Computed values

| compound | space group | functional | result |
|---|---|---|---|
| La3AgSnS7 | P63 | r²SCAN | Ag 4d orbital occupancy per atom 9.8; silver 4d band centre (filled states only, valence band top at zero) -3.60 eV; La 5d orbital occupancy per atom 1.7; La 4f orbital occupancy per atom 0.2; lanthanum 4f band centre (filled states only, valence band top at zero) -1.37 eV; Sn 5s orbital occupancy per atom 1.1 |
| Sc2MgIr4Al | P4/mmm | r²SCAN | density of states at the Fermi energy 0.33 per eV per atom |
| Li2HgZnF8 | C2/m | r²SCAN | Hg 5d orbital occupancy per atom 9.4; barycentre of the filled part of the Hg 5d band referenced to the Fermi energy -5.70 eV; Zn 3d orbital occupancy per atom 9.7; barycentre of the filled part of the Zn 3d band referenced to the Fermi energy -4.55 eV; F 2p orbital occupancy per atom 5.7; barycentre of the filled part of the F 2p band referenced to the Fermi energy -2.55 eV |
| Cs2Pd2NpTe4 | C2/m | r²SCAN+rVV10 | average Bader charge of Cs 0.74 e; average Bader charge of Pd -0.19 e; average Bader charge of Np 1.63 e; average Bader charge of Te -0.68 e |
| Ba2CrH7 | C2/c | r²SCAN | calculated direct band gap 3.24 eV |
| ordered Cs0.6Na0.4Cl | Immm | r²SCAN+rVV10 | average Bader charge of Cs 0.85 e; average Bader charge of Na 0.88 e; average Bader charge of Cl -0.86 e |
| YMg2In | P4/mmm | r²SCAN | Mg–Mg nearest-neighbor distance 3.19 Å; Y–In nearest-neighbor distance 3.19 Å |
| Ru2Pt | I4/mmm | r²SCAN | calculated band-gap energy 0.00 eV |
| vivianite-type Mg3(PO4)2·8H2O | - | r²SCAN+rVV10 | H 1s orbital occupancy per atom 0.4; hydrogen 1s band centre (filled states only, valence band top at zero) -6.90 eV; P 3p orbital occupancy per atom 1.0; phosphorus 3p band centre (filled states only, valence band top at zero) -4.61 eV; O 2p orbital occupancy per atom 5.1; oxygen 2p band centre (filled states only, valence band top at zero) -3.14 eV |
| BaIn2P2 | P21/m | r²SCAN+rVV10 | conduction-band effective mass 0.28 mₑ |
| Zr3Ru2Si4 | C2/m | r²SCAN | average Bader volume of Zr 14.1 Å^3; average Bader volume of Ru 19.3 Å^3; average Bader volume of Si 16.7 Å^3 |
| CsNaSeO4 | P63 | r²SCAN shifted to the HSE06 gap | energy at which direct absorption first reaches 1 per micrometre 6.84 eV; calculated absorption threshold measured from the band-gap energy 0.97 eV; energy at which direct absorption first reaches 10 per micrometre 7.13 eV; absorption coefficient at 589 nm from direct transitions 0.00 per μm; maximum theoretical PV efficiency for a 0.5-micrometer-thick absorber (direct absorption only) 0.0 % |